Calculated properties

crystal & system & functional & remark & core-level O 1s binding-energy shift (relative to O bonded to C in gaseous CCTBA) [eV] & final-state (screening) part of the O 1s shift (relative to O bonded to C in gaseous CCTBA) [eV] \\
\hline
bare monoclinic HfO2(-111) & O atom (in C12H10Co2O6; bonded to C, and to Hf of the surface; O-C 1.25 Å, O-surface Hf 2.14 Å) of reacted dicobalt hexacarbonyl tert-butylacetylene (rearranged), coverage 0.76 per nm² & r²SCAN ΔSCF on r²SCAN+rVV10 geometries & not checked against measurements; other products may be lower; less sure, as electrons probably drifted into a level that the hole pulls down & -2.37 & -1.42 \\